H-covered Si(001)-2×1, reaction Si2H6(g) + H* → SiH3* + SiH4(g) (exchange with a surface group; the molecule's Si atom gives one of its own H atoms to the leaving group, and takes the surface's) at a surface Si atom, 2.36 nm² cell by rev-vdW-DF2//r²SCAN+rVV10 (remark: not checked against measurements) -> adsorption energy before reaction (negative if bound) -0.35 eV, reaction energy (from the separated reactants to the separated products) -0.32 eV, reaction energy (from the separated reactants to the adsorbed products, before desorption) -0.46 eV, desorption energy of the gaseous product 0.13 eV
amorphous SiO2 with a surface OH concentration of 4.1 per nm², reaction O-H* + SiMe3(OMe) → O-SiMe2(OMe)* + CH4 (first ligand exchange), surface supercell of 1.45 nm² by ωB97M-V//r²SCAN+rVV10 (remark: not checked against measurements; one patch of a glass that a learned potential made; the reference surface relaxed to a lower form) -> adsorption energy before reaction (negative if bound) -1.05 eV, reaction energy (from the separated reactants to the separated products) -1.65 eV, reaction energy (from the separated reactants to the separated products, at the best site found) -2.07 eV, reaction energy (from the separated reactants to the adsorbed products, before desorption) -1.93 eV, desorption energy of the gaseous product 0.28 eV